Calculated properties

formula & symmetry & system & method & remark & result \\
\hline
a-InGaZnO (In:Ga:Zn = 3:2:1) & - & 24 Ga atoms, no defects, quench #7 & r2SCAN with semicore states & such values missed their lab check; a learned potential made the glass & ⁷¹Ga C_Q magnitude averaged over all sites 17.5 MHz; ⟨abs(C_Q)⟩ of ⁷¹Ga over the 14 sites with 4 Ga–O bonds each 18.1 MHz; ⟨abs(C_Q)⟩ of ⁷¹Ga over the 10 sites with 5 Ga–O bonds each 16.6 MHz \\
o-HfO$_{2}$ & Pca2$_{1}$, No. 29 & substitutional Ta impurity at the Hf site (TaHf), charge 0, spin 1/2, about C1 symmetry, nucleus: Hf with 7 O at 2.04 to 2.26 Å, 3.38 Å from the atom with the most spin & PBEsol on HSE06 geometries & the electron may be partly the host's own & ∫(ρ↑ − ρ↓) dV over the atom's Voronoi cell 0.014 electrons \\
bare Si0.5Ge0.5(100), with buckled dimers (p(2×2)) & - & etch step (*Ge)(*Si)(*SiI)GeI → (*Ge)(*Si)GeI2 + *Si (I moving from its neighbour; once the site has reacted with 1 I2), 1.22 nm² cell & HSE06-D3(BJ)//r2SCAN+rVV10 & its k-points omit Γ, so the gap may be too wide; one random arrangement of the alloy; other bonds change too; the saddle covers only a later part of the step & computed thin-slab bandgap (transition state, surface states included) 0.99 eV \\
elementary step SiH$_{2}$Cl$_{2}$* → SiHCl$_{2}$* + H* on the Si termination of TaSi$_{2}$(10$\bar{1}$2) at 6.5 nm⁻² I precoverage & - & in-plane cell area 1.53 nm² & harmonic transition-state theory on optB88-vdW//rev-vdW-DF2 & the same calculation in rev-vdW-DF2 missed its lab check on clean surfaces' barriers; the barrier may be too high, as the path starts above the reactants' lowest state; the layer rearranges into a higher form than its reference, and a lower one may exist; the search may have missed a lower arrangement of the layer & log10 of the unblocked reaction probability per gas-surface encounter at 300 °C (no blocking by the layer) -24.8 \\
β-Si$_{3}$N$_{4}$ (0001) facet capped with 6.0 F and 6.0 NH per nm² and further modified by swapping out single N atoms for 3 F each at a density of 1.3 swaps per nm² & - & removal of one surface atom as SiF4(g), surface area of 1.50 nm² per cell & RPBE//r2SCAN+rVV10 & not checked against measurements; a rebuilt layer, which a real surface needn't reach; an upper bound & ΔE$_{removal}$ at the most favorable site found, with any ligands drawn from the surface 2.90 eV \\
elementary step SiH$_{3}$CH$_{3}$* → SiH$_{2}$CH$_{3}$* + H* on NiSi(111) (Ni/Si termination) precovered with 1.9 ethylcyclopentadienyl (EtCp) per nm² & - & in-plane cell area 1.54 nm² & optB88-vdW//rev-vdW-DF2 & the same calculation in rev-vdW-DF2 missed its lab check on clean surfaces' barriers; no saddle was found on the path & energy barrier of the proposed pathway from the adsorbed reactant 0.00 eV; energy of the highest point on the proposed reaction path with respect to the isolated adsorbed products 1.34 eV \\
Mo3Al & Pm-3n & Mn on Al's site & optB86b-vdW on r2SCAN geometries & not checked against measurements & Mn impurity formation energy, referenced to bulk Mn and bulk Al 1.37 eV \\
a-InGaZnO (In:Ga:Zn = 4:1:1) & - & hydroxyl's O at an O vacancy holding two H (charge +2) & LAK on r2SCAN geometries & such values missed their lab check; a learned potential made the glass; some sites aren't minima in HSE06; some sites include a lasting rearrangement of the glass & average absolute ¹⁷O quadrupole coupling constant C_Q for 7 sites 5.51 MHz; minimum magnitude of the ¹⁷O quadrupolar coupling constant C_Q over 7 sites 3.67 MHz; highest absolute value of C_Q(¹⁷O) across 7 sites 6.43 MHz; 1σ scatter of absolute ¹⁷O C_Q values over 7 sites 0.92 MHz \\
Pt(CO)2 adsorbed on Pt(111) & - & - & optB88-vdW//rev-vdW-DF2 & the same calculation in rev-vdW-DF2 missed its lab check & E$_{form}$ using solid Pt and CH$_{4}$, H$_{2}$O and H$_{2}$ gases as references 2.59 eV \\
zinc-blende InP & F-43m & C on P's site next to C on P's site, in its lowest form at each charge & DD-r2SCAN & - & defect relaxation volume in charge state +2 at E$_{F}$ = E$_{VBM}$ -4.7 Å3; Ω$_{rel}$ for q = +2 with E$_{F}$ at the conduction-band minimum 23.4 Å3; dΔE_f/dε for (001) in-plane biaxial strain (positive in tension), q = +2, ε$_{F}$ = 0 at the VBM 19 meV/%; strain sensitivity of the defect formation energy under [110] uniaxial tensile stress, signed minimum over orientations (q = +2, Fermi level at VBM) -5 meV/%; maximum strain derivative of the defect formation energy over orientations, uniaxial tension along [110], charge state +2, Fermi level at the VBM 24 meV/% \\
surface reaction cyclo[CH(SiCl$_{3}$)CHCHCHCH]* -> cyclo[CH(SiCl$_{2}$)CHCHCHCH]* + Cl* on the (131) face of C54 TiSi$_{2}$, Si/Ti-terminated, in the a < b < c setting & - & - & harmonic transition-state theory on r2SCAN+rVV10//rev-vdW-DF2 & the same calculation in rev-vdW-DF2 missed its lab check on barriers & decadic logarithm of the forward rate coefficient in s⁻¹ at 200 °C 6.9; decadic logarithm of the forward rate coefficient in s⁻¹ at 300 °C 7.9; decadic logarithm of the forward rate coefficient in s⁻¹ at 400 °C 8.5; log₁₀(k_−1/s⁻¹), reverse step, per site with θ = 1 for each reacting adsorbate, T = 300 °C -11.0; reactive sticking coefficient at 300 °C (log10) 0.0 \\
amorphous In-Ga oxide (In:Ga = 1:5) & - & O atom (bonded to 3 Ga at 1.83 to 1.91 Å) (the lower in coupling of 2 such), defect-free, quenched sample 7 & r2SCAN with semicore states & such values missed their lab check; a learned potential made the glass & oxygen-17 quadrupolar coupling C_Q 4.61 MHz \\